DFT results

AlGa$_{2}$N$_{4}$Y [#25] was studied in WC, where its calculated smallest direct gap equals 2.087 eV. Within r²SCAN, CaVO3 [R-3c] is found to have a density of states within about 0.2 eV of the Fermi level of 0.354 states/eV per atom. CoPdSi$_{4}$ [#166] was studied in HSEsol+SOC, where its volume equals 13.6 Å³/atom. Within BLYP, Cd$_{2}$HgS$_{4}$Zn [#160] (remark: doubtful: it includes the strain energy of another functional's geometry) is found to have a formation energy of -0.71 eV/atom.